Compound & Symmetry & Case & Theory & Result \\
\hline
CsRuO4Cl & F-43m & spin polarization neglected & r2SCAN & formation energy -1.14 eV per atom \\
CoNiIr3In2 & P63/mmc & - & r2SCAN & maximum local magnetic moment 2.12 Bohr magnetons; saturation magnetic polarisation J$_s$ 0.49 T; magnitude of the spin polarisation P at the Fermi energy 41 %; energy by which FM order is favored over the best competing order 21 meV per magnetic atom \\
PtSnO4 & P2/m & - & r2SCAN & magnetization M 0.00 μB per atom \\
TaNbSi$_2$N$_6$ & #15 & - & r2SCAN & mean atomic volume 11.6 Å3/atom \\
Nb2ReCoB3 & Cmcm & (131) surface & r2SCAN & WF 4.36 eV \\
HfFeCu$_2$ & #1 & - & r2SCAN & mean atomic volume 13.8 Å3/atom \\
Cr2MnGe & Cmcm & - & r2SCAN & mean atomic volume 14.4 Å3/atom \\
Sn2Si & P21/m & - & r2SCAN & magnetization M 0.00 μB per atom \\